Calculated properties

- amorphous InGaZnO4 of low density (5.53 g/cm³), O atom (bonded to 2 In and 1 Zn; 3.45 Å from the defect) at an O vacancy holding one H (charge -1; as H on metal; the missing O was bonded to 3 In and 1 Ga; nearest metals Zn at 1.4 Å, In at 1.8 Å, In at 2.3 Å, Ga at 3.0 Å and Ga at 3.5 Å): r²SCAN (remark: such values missed their lab check; a learned potential made the glass; metals trap two of the electrons, and in HSE06 such forms are almost never as stable as charge +1; includes a lasting rearrangement of the glass) quadrupole coupling C_Q of ¹⁷O 4.55 MHz, field-gradient asymmetry η 0.73
- SiO<sub>2</sub>(101) surface in the α-cristobalite phase with a silanol number of 4.9 OH/nm² (single silanols), etch step (*O)3ZrF + H2O(g) → (*O)2ZrF(OH)···*OH (H2O adding across the Zr-O back bond; Zr in place of the reacting Si atom), 1.63 nm² surface cell: HSE06-D3(BJ)//r2SCAN+rVV10 theoretical gap of the thin slab with its surface states (before the step) 7.64 eV, highest occupied level of the slab (before the step, relative to vacuum) -9.11 eV, lowest unoccupied level of the slab (before the step, relative to vacuum) -1.47 eV, theoretical gap of the thin slab with its surface states (at the transition state) 7.35 eV, theoretical gap of the thin slab with its surface states (with the products adsorbed) 7.47 eV
- gaseous Si(CH2SiMe3)F3, name: trifluoro(trimethylsilylmethyl)silane: ωB97M-V without VV10//ωB97X-D3(BJ) dipole moment 2.89 D
- Si(110) covered by 1 ML F (one per top Si atom), etch step (*Si)SiF3 + F(g) → *Si• + SiF4(g) (F• breaking the last Si-Si back bond; once the site has reacted with 2 F2), 1.25 nm² surface cell: rev-vdW-DF2//r2SCAN+rVV10 (remark: r2SCAN+rVV10 missed its lab check on barriers; no saddle was found; semilocal DFT tends to lower or remove radicals' barriers) overall barrier (largest rise from any state to a later one, desorption included) 0.20 eV